DFT results

AsIn₃P₂ (#186), neutral As-on-In antisite defect (next to 3 As and 1 P), supercell size: 36 atoms / DFT (r2SCAN) / average outward breathing displacement of the defect's nearest neighbours: -0.003 angstrom / largest displacement magnitude among host-lattice atoms: 0.080 angstrom